Simulation summary

## Mg4B2S6O25 (space group P-3)
r²SCAN results
vibrational free energy (50 K): 104 meV/atom
vibrational free energy (100 K): 103 meV/atom
vibrational free energy (200 K): 97 meV/atom
vibrational free energy (298 K): 85 meV/atom
vibrational free energy (600 K): 19 meV/atom
vibrational free energy (1000 K): -118 meV/atom

## MgIrTaO<sub>6</sub> (space group P4<sub>2</sub>nm, #102)
r²SCAN results
vibrational free energy (50 K): 71 meV/atom
vibrational free energy (100 K): 70 meV/atom
vibrational free energy (200 K): 62 meV/atom
vibrational free energy (298 K): 48 meV/atom
vibrational free energy (600 K): -32 meV/atom
vibrational free energy (1000 K): -193 meV/atom

## Pr<sub>2</sub>(C<sub>2</sub>O<sub>4</sub>)(HPO<sub>3</sub>)<sub>2</sub>·4H<sub>2</sub>O (space group P-1, #2)
r²SCAN results
vibrational free energy (50 K): 161 meV/atom
vibrational free energy (100 K): 159 meV/atom
vibrational free energy (200 K): 150 meV/atom
vibrational free energy (298 K): 136 meV/atom
vibrational free energy (600 K): 67 meV/atom
vibrational free energy (1000 K): -69 meV/atom

## AgRu(PO<sub>4</sub>)<sub>2</sub> (space group C2/m, #12)
r²SCAN results
vibrational free energy (50 K): 86 meV/atom
vibrational free energy (100 K): 84 meV/atom
vibrational free energy (200 K): 75 meV/atom
vibrational free energy (298 K): 60 meV/atom
vibrational free energy (600 K): -18 meV/atom
vibrational free energy (1000 K): -175 meV/atom

## Y6Pt13Al4 (space group Im-3m)
r²SCAN results
vibrational free energy (50 K): 27 meV/atom
vibrational free energy (100 K): 22 meV/atom
vibrational free energy (200 K): -1 meV/atom
vibrational free energy (298 K): -35 meV/atom
vibrational free energy (600 K): -182 meV/atom
vibrational free energy (1000 K): -436 meV/atom

## frankdicksonite (barium difluoride)
r²SCAN results
vibrational free energy (50 K): 33 meV/atom
vibrational free energy (100 K): 30 meV/atom
vibrational free energy (200 K): 12 meV/atom
vibrational free energy (298 K): -16 meV/atom
vibrational free energy (600 K): -144 meV/atom
vibrational free energy (1000 K): -374 meV/atom

## Ca<sub>3</sub>Ag<sub>2</sub>Al<sub>7</sub> (space group R-3m, #166)
r²SCAN results
vibrational free energy (50 K): 35 meV/atom
vibrational free energy (100 K): 32 meV/atom
vibrational free energy (200 K): 16 meV/atom
vibrational free energy (298 K): -11 meV/atom
vibrational free energy (600 K): -135 meV/atom
vibrational free energy (1000 K): -358 meV/atom

## K<sub>4</sub>MnMo<sub>4</sub>O<sub>15</sub> (space group P-3, #147)
r2SCAN+U results
vibrational free energy (50 K): 63 meV/atom
vibrational free energy (100 K): 61 meV/atom
vibrational free energy (200 K): 47 meV/atom
vibrational free energy (298 K): 26 meV/atom
vibrational free energy (600 K): -76 meV/atom
vibrational free energy (1000 K): -267 meV/atom

## FeV<sub>3</sub>O<sub>8</sub> (space group Cm, #8)
r2SCAN+U results
vibrational free energy (50 K): 73 meV/atom
vibrational free energy (100 K): 73 meV/atom
vibrational free energy (200 K): 66 meV/atom
vibrational free energy (298 K): 52 meV/atom
vibrational free energy (600 K): -25 meV/atom
vibrational free energy (1000 K): -182 meV/atom

## BaV3O8 (space group P21/m)
r2SCAN+U results
vibrational free energy (50 K): 71 meV/atom
vibrational free energy (100 K): 69 meV/atom
vibrational free energy (200 K): 58 meV/atom
vibrational free energy (298 K): 39 meV/atom
vibrational free energy (600 K): -53 meV/atom
vibrational free energy (1000 K): -229 meV/atom

## CdBeS<sub>2</sub> (space group P-4m2, #115)
r²SCAN results
vibrational free energy (50 K): 49 meV/atom
vibrational free energy (100 K): 46 meV/atom
vibrational free energy (200 K): 33 meV/atom
vibrational free energy (298 K): 11 meV/atom
vibrational free energy (600 K): -97 meV/atom
vibrational free energy (1000 K): -298 meV/atom

## BeCdGe2As4 (space group I-4)
r²SCAN results
vibrational free energy (50 K): 37 meV/atom
vibrational free energy (100 K): 33 meV/atom
vibrational free energy (200 K): 16 meV/atom
vibrational free energy (298 K): -12 meV/atom
vibrational free energy (600 K): -139 meV/atom
vibrational free energy (1000 K): -365 meV/atom

## Pd<sub>7</sub>Se<sub>2</sub> (space group P2<sub>1</sub>/c, #14)
r²SCAN results
vibrational free energy (50 K): 22 meV/atom
vibrational free energy (100 K): 16 meV/atom
vibrational free energy (200 K): -10 meV/atom
vibrational free energy (298 K): -47 meV/atom
vibrational free energy (600 K): -205 meV/atom
vibrational free energy (1000 K): -474 meV/atom

## oxovanadium(V) phosphate (VO(PO<sub>4</sub>)) (space group P4/n, #85)
r2SCAN+rVV10 results
vibrational free energy (50 K): 95 meV/atom
vibrational free energy (100 K): 94 meV/atom
vibrational free energy (200 K): 88 meV/atom
vibrational free energy (298 K): 75 meV/atom
vibrational free energy (600 K): 7 meV/atom
vibrational free energy (1000 K): -134 meV/atom

## C15 SrAl<sub>2</sub>
r²SCAN results
vibrational free energy (50 K): 31 meV/atom
vibrational free energy (100 K): 28 meV/atom
vibrational free energy (200 K): 10 meV/atom
vibrational free energy (298 K): -18 meV/atom
vibrational free energy (600 K): -149 meV/atom
vibrational free energy (1000 K): -381 meV/atom

## germanium oxide (GeO<sub>2</sub>) (space group I-42d, #122)
r²SCAN results
vibrational free energy (50 K): 79 meV/atom
vibrational free energy (100 K): 77 meV/atom
vibrational free energy (200 K): 68 meV/atom
vibrational free energy (298 K): 51 meV/atom
vibrational free energy (600 K): -32 meV/atom
vibrational free energy (1000 K): -196 meV/atom